Simulation summary

CuPSe [Pnma] by r2SCAN -> formation energy -0.2 eV/atom
Li2SiSe2S [Cc] by HSE06 -> highest zone-centre vibration of the computed cell 555.4 cm⁻¹, energy of mixing from Li2SiSe3 and Li2SiS3 in the Cc structure -2.715 meV/atom